When holes in Sr<sub>4</sub>Ba<sub>3</sub>O<sub>7</sub> [Immm] is calculated with HSE06 + spin-orbit coupling, the 900 K Seebeck coefficient when doped to 1e+18 carriers per cubic centimeter is 813 uV/K, the 900 K Seebeck coefficient when doped to 1e+19 carriers per cubic centimeter is 615 uV/K, the 900 K Seebeck coefficient when doped to 1e+20 carriers per cubic centimeter is 418 uV/K and the 900 K Seebeck coefficient when doped to 1e+21 carriers per cubic centimeter is 229 uV/K.
We ran r2SCAN + spin-orbit coupling on n-type carriers in GaGeO<sub>3</sub> [P-31m] and found that its 900 K Seebeck coefficient when doped to 1e+18 carriers per cubic centimeter is -484 uV/K, its 900 K Seebeck coefficient when doped to 1e+19 carriers per cubic centimeter is -289 uV/K and its 900 K Seebeck coefficient when doped to 1e+20 carriers per cubic centimeter is -119 uV/K.
We ran r2SCAN + spin-orbit coupling on holes in BaSrHf2O6 [I-42m] and found that its 900 K Seebeck coefficient when doped to 1e+18 carriers per cubic centimeter is 866 uV/K, its 900 K Seebeck coefficient when doped to 1e+19 carriers per cubic centimeter is 668 uV/K, its 900 K Seebeck coefficient when doped to 1e+20 carriers per cubic centimeter is 469 uV/K and its 900 K Seebeck coefficient when doped to 1e+21 carriers per cubic centimeter is 272 uV/K.
When holes in ScAuCaSe<sub>3</sub> [P2<sub>1</sub>/m] is calculated with HSE06 + spin-orbit coupling, the 900 K Seebeck coefficient when doped to 1e+18 carriers per cubic centimeter is 7 uV/K, the 900 K Seebeck coefficient when doped to 1e+19 carriers per cubic centimeter is 74 uV/K, the 900 K Seebeck coefficient when doped to 1e+20 carriers per cubic centimeter is 157 uV/K and the 900 K Seebeck coefficient when doped to 1e+21 carriers per cubic centimeter is 18 uV/K.
We ran HSE06 + spin-orbit coupling on electrons in BiSe2 [C2/m] and found that its 900 K Seebeck coefficient when doped to 1e+18 carriers per cubic centimeter is -269 uV/K, its 900 K Seebeck coefficient when doped to 1e+19 carriers per cubic centimeter is -379 uV/K, its 900 K Seebeck coefficient when doped to 1e+20 carriers per cubic centimeter is -220 uV/K and its 900 K Seebeck coefficient when doped to 1e+21 carriers per cubic centimeter is -79 uV/K.
When n-type carriers in ordered Hg<sub>0.25</sub>Zn<sub>0.75</sub>S [P-43m] is calculated with r2SCAN + spin-orbit coupling, the 900 K Seebeck coefficient when doped to 1e+18 carriers per cubic centimeter is -412 uV/K, the 900 K Seebeck coefficient when doped to 1e+19 carriers per cubic centimeter is -222 uV/K and the 900 K Seebeck coefficient when doped to 1e+20 carriers per cubic centimeter is -81 uV/K.
When holes in FePSe [P2<sub>1</sub>/c] is calculated with r2SCAN + spin-orbit coupling (remark: The undoped crystal's own electrons and holes change the coefficient by 10 μV/K or more up to 10¹⁹ per cm³ at 900 K, and the second set's often at heavier doping and lower temperature too. Those values, of which some even have their sign reversed, hang on the gap, and on giving electrons and holes the same relaxation time. r2SCAN usually makes a gap too narrow), the 900 K Seebeck coefficient when doped to 1e+18 carriers per cubic centimeter is -68 uV/K, the 900 K Seebeck coefficient when doped to 1e+19 carriers per cubic centimeter is 584 uV/K, the 900 K Seebeck coefficient when doped to 1e+20 carriers per cubic centimeter is 473 uV/K and the 900 K Seebeck coefficient when doped to 1e+21 carriers per cubic centimeter is 275 uV/K.
When n-type carriers in lithium barium orthophosphate [P31c] is calculated with r2SCAN + spin-orbit coupling, the 900 K Seebeck coefficient when doped to 1e+18 carriers per cubic centimeter is -567 uV/K, the 900 K Seebeck coefficient when doped to 1e+19 carriers per cubic centimeter is -370 uV/K and the 900 K Seebeck coefficient when doped to 1e+20 carriers per cubic centimeter is -183 uV/K.
When electrons in NaBa3BiO6 [R-3c] is calculated with HSE06 + spin-orbit coupling, the 900 K Seebeck coefficient when doped to 1e+18 carriers per cubic centimeter is -564 uV/K, the 900 K Seebeck coefficient when doped to 1e+19 carriers per cubic centimeter is -368 uV/K, the 900 K Seebeck coefficient when doped to 1e+20 carriers per cubic centimeter is -182 uV/K and the 900 K Seebeck coefficient when doped to 1e+21 carriers per cubic centimeter is -49 uV/K.
When holes in AlCdCl<sub>4</sub> [P-1] is calculated with r2SCAN + spin-orbit coupling (remark: The holes are so heavy that they may hop rather than move in bands, which the calculation assumes), the 900 K Seebeck coefficient when doped to 1e+18 carriers per cubic centimeter is 789 uV/K, the 900 K Seebeck coefficient when doped to 1e+19 carriers per cubic centimeter is 590 uV/K, the 900 K Seebeck coefficient when doped to 1e+20 carriers per cubic centimeter is 391 uV/K and the 900 K Seebeck coefficient when doped to 1e+21 carriers per cubic centimeter is 185 uV/K.
We ran HSE06 + spin-orbit coupling on holes in Al<sub>3</sub>AgAs<sub>2</sub>Se<sub>2</sub> [P-4m2] and found that its 900 K Seebeck coefficient when doped to 1e+18 carriers per cubic centimeter is 734 uV/K, its 900 K Seebeck coefficient when doped to 1e+19 carriers per cubic centimeter is 536 uV/K, its 900 K Seebeck coefficient when doped to 1e+20 carriers per cubic centimeter is 340 uV/K and its 900 K Seebeck coefficient when doped to 1e+21 carriers per cubic centimeter is 155 uV/K.
We ran r2SCAN + spin-orbit coupling on electrons in ThPtSn [F-43m] (remark: The undoped crystal's own electrons and holes change the coefficient by 10 μV/K or more up to 10¹⁸ per cm³ at 600 K and up to 10¹⁹ at 900 K, and the second set's often at heavier doping and lower temperature too. Those values hang on the gap, and on giving electrons and holes the same relaxation time. HSE06 gives these bands a gap of 0.95 eV) and found that its 900 K Seebeck coefficient when doped to 1e+18 carriers per cubic centimeter is -77 uV/K, its 900 K Seebeck coefficient when doped to 1e+19 carriers per cubic centimeter is -420 uV/K, its 900 K Seebeck coefficient when doped to 1e+20 carriers per cubic centimeter is -359 uV/K and its 900 K Seebeck coefficient when doped to 1e+21 carriers per cubic centimeter is -182 uV/K.
When holes in HgKAs [P6<sub>3</sub>/mmc] is calculated with r2SCAN + spin-orbit coupling (remark: The undoped crystal's own electrons and holes change the coefficient by 10 μV/K or more up to 10²⁰ per cm³ at 300 K, up to 10²⁰ at 600 K and up to 10²⁰ at 900 K, and the second set's often at heavier doping and lower temperature too. Those values, of which some even have their sign reversed, hang on the gap, and on giving electrons and holes the same relaxation time. r2SCAN usually makes a gap too narrow. HSE06 gives these bands a gap of 0.18 eV), the 900 K Seebeck coefficient when doped to 1e+18 carriers per cubic centimeter is -74 uV/K, the 900 K Seebeck coefficient when doped to 1e+19 carriers per cubic centimeter is -65 uV/K, the 900 K Seebeck coefficient when doped to 1e+20 carriers per cubic centimeter is 39 uV/K and the 900 K Seebeck coefficient when doped to 1e+21 carriers per cubic centimeter is 77 uV/K.
We ran HSE06 + spin-orbit coupling on electrons in CsAlCl4 [Pnma] and found that its 900 K Seebeck coefficient when doped to 1e+18 carriers per cubic centimeter is -526 uV/K, its 900 K Seebeck coefficient when doped to 1e+19 carriers per cubic centimeter is -330 uV/K and its 900 K Seebeck coefficient when doped to 1e+20 carriers per cubic centimeter is -150 uV/K.
We ran HSE06 + spin-orbit coupling on holes in Rb3Sc(OH)6 [R-3c] (remark: The holes are so heavy that they may hop rather than move in bands, which the calculation assumes) and found that its 900 K Seebeck coefficient when doped to 1e+18 carriers per cubic centimeter is 876 uV/K, its 900 K Seebeck coefficient when doped to 1e+19 carriers per cubic centimeter is 678 uV/K, its 900 K Seebeck coefficient when doped to 1e+20 carriers per cubic centimeter is 480 uV/K and its 900 K Seebeck coefficient when doped to 1e+21 carriers per cubic centimeter is 282 uV/K.
We ran HSE06 + spin-orbit coupling on holes in Ca<sub>3</sub>TeSe<sub>2</sub> [P-3m1] and found that its 900 K Seebeck coefficient when doped to 1e+18 carriers per cubic centimeter is 571 uV/K, its 900 K Seebeck coefficient when doped to 1e+19 carriers per cubic centimeter is 374 uV/K, its 900 K Seebeck coefficient when doped to 1e+20 carriers per cubic centimeter is 189 uV/K and its 900 K Seebeck coefficient when doped to 1e+21 carriers per cubic centimeter is 72 uV/K.